DFT results

RPBE//rev-vdW-DF2 gives the loss of one H atom from adsorbed BHN(CH$_{3}$)$_{2}$ to the Mo(111) surface, leaving BN(CH$_{3}$)$_{2}$* and H* (remark: not checked against measurements) a reaction energy relative to isolated adsorbed species, without coadsorbate interactions of -0.18 eV.
r2SCAN+rVV10 gives the reaction Hf(NMe2)4 → C8H23HfN4* + H* (by C-H scission; Hf(NMe2)4 = tetrakis(dimethylamido)hafnium) at a full inhibitor layer of pyrrole (bound by pyrrole → C4H4N* + ½ H2; 4.7 per nm²) on bare W(110) (1.48 nm² cell) (remark: not checked against measurements; a product has no bond to the surface, and might desorb) a reaction energy to the adsorbed products, relative to the separated reactants of -0.05 eV.
rev-vdW-DF2//r2SCAN+rVV10 predicts that the reaction OH* + Hthd → thd* + H2O (Hthd = 2,2,6,6-tetramethyl-3,5-heptanedione (enol)) on SiOCH, modeled as methylated amorphous SiO$_{2}$ with 2.8 Si-CH$_{3}$ and 1.4 OH per nm² (A = 1.45 nm² per cell) (remark: not checked against measurements; one patch of a glass that a learned potential made; the slab may have a lower form) has an energy of the separated products relative to the separated reactants of -0.03 eV.
rev-vdW-DF2//r2SCAN+rVV10 gives the reaction [CH3O]* + Mo(PhEt)2 → [CH3O]Mo(PhEt)* + PhEt (Mo(PhEt)2 = bis(ethylbenzene)molybdenum) at a full inhibitor layer of trimethoxy(propyl)silane (bound by Si(nPr)(OMe)3 → SiC5H13O2* + CH3O*; 1.7 per nm²) on clean TiN(100) (A = 1.78 nm² per cell) (remark: not checked against measurements) a reaction energy to the adsorbed products, relative to the separated reactants of 1.47 eV and an energy of the separated products relative to the separated reactants of 0.48 eV.
optB88-vdW//r2SCAN+rVV10 predicts that the reaction MoO2Cl2 → MoO2Cl* + Cl* at a full inhibitor layer of (dimethylamino)trimethylsilane (bound by SiMe3(NMe2) → SiC3H9* + C2H6N*; 0.8 per nm²) on clean a-HfO$_{2}$ surface (A = 1.19 nm² per cell) (remark: not checked against measurements; one patch of a glass that a learned potential made) has a reaction energy to the adsorbed products, relative to the separated reactants of -1.36 eV.
rev-vdW-DF2 gives the reaction Ru(Me-amd)(CO)2* → Ru(Me-amd)(CO)* + CO* on Ru(10-11) (Me-amd: N,N'-dimethylacetamidinate) (remark: this method puts whole depositions too far uphill; close to its periodic image, so may depend on the cell's size) a reaction energy relative to isolated adsorbed species, without coadsorbate interactions of -0.30 eV.
RPBE//rev-vdW-DF2 gives the reaction CHNH2* → CNH2* + H* on Rh(111) (remark: not checked against measurements) a reaction energy relative to isolated adsorbed species, without coadsorbate interactions of -0.53 eV.
HSE06-D3(BJ)//r2SCAN+rVV10 predicts that the etch step (*Si)SiCl3 → *SiCl + SiCl2(g) (SiCl2 leaving) on Si(111), with one H on each top Si atom (1.15 nm² cell) (remark: r2SCAN+rVV10 missed its lab check on desorption) has a ΔE$_{rxn}$ including desorption of the products of 2.14 eV and an E$_{des}$(product) of 0.42 eV.
r2SCAN+rVV10//rev-vdW-DF2 predicts that *CH$_{3}$C(CH$_{2}$)NH → *CH$_{3}$C(CH$_{2}$)N + *H on the Ni/Si-terminated NiSi(111) facet (remark: not checked against measurements) has a reaction energy relative to isolated adsorbed species, without coadsorbate interactions of -0.12 eV.
HSE06-D3(BJ)//r2SCAN+rVV10 gives the reaction Ru(tmm)(CO)3 → Ru(tmm)(CO)2* + CO (Ru(tmm)(CO)3 = tricarbonyl(trimethylenemethane)ruthenium) at a full inhibitor layer of benzoic acid (bound by PhCOOH + NH2* → C7H5O2* + NH3; 4.3 per nm²), less one molecule per cell, on amorphous Si3N4 with 4.3 NH2 and 4.3 NH per nm² (1.16 nm² cell) (remark: not checked against measurements; its edge-sharing tetrahedra may be unusually reactive; one patch of a glass that a learned potential made; the slab has a lower form) a reaction energy to the adsorbed products, relative to the separated reactants of 1.73 eV and an energy of the separated products relative to the separated reactants of 1.90 eV.